At the r²SCAN+rVV10 level, black P shows a ratio of bulk modulus to shear modulus of 1.55, a longitudinal sound velocity v_L of 4.98 km s⁻¹, a transverse sound velocity of 2.94 km s⁻¹, an average elastic wave velocity v_m of 3.25 km s⁻¹, a Debye temperature T_D of 359 K and a lower limit of lattice thermal conductivity of 0.83 W/(m K). In the lab, it shows a Debye temperature of 400 K (black).

According to r²SCAN+rVV10, AsGe2Te4 [C2/m, No. 12] (remark: metallic, and in good metals electrons carry most of the heat) has a ratio of bulk modulus to shear modulus of 2.18, a longitudinal sound velocity v_L of 3.39 km s⁻¹, a transverse sound velocity of 1.81 km s⁻¹, an average elastic wave velocity v_m of 2.02 km s⁻¹, a Debye temperature T_D of 198 K and a lower limit of lattice thermal conductivity of 0.42 W/(m K).

According to r2SCAN meta-GGA, Cr4Cu2MgS8 [R-3m, No. 166] has a ratio of bulk modulus to shear modulus of 1.78, a longitudinal sound velocity v_L of 6.47 km s⁻¹, a transverse sound velocity of 3.67 km s⁻¹, an average elastic wave velocity v_m of 4.08 km s⁻¹, a Debye temperature T_D of 474 K and a lower limit of lattice thermal conductivity of 1.2 W/(m K).

According to r2SCAN meta-GGA, Hf2Pt9Sc [P4/mmm, No. 123] (remark: metallic, and in good metals electrons carry most of the heat) has a ratio of bulk modulus to shear modulus of 2.19, a longitudinal sound velocity v_L of 4.54 km s⁻¹, a transverse sound velocity of 2.42 km s⁻¹, an average elastic wave velocity v_m of 2.70 km s⁻¹, a Debye temperature T_D of 319 K and a lower limit of lattice thermal conductivity of 0.82 W/(m K).